1. Ge2 N4 O2 Pb1 Si1 (P1): DFT-LDA (remark: doubtful: it includes the strain energy of another functional's geometry) GeSiN2O–GePbN2O mixing energy (Cm endmembers as reference) -6.699 meV/atom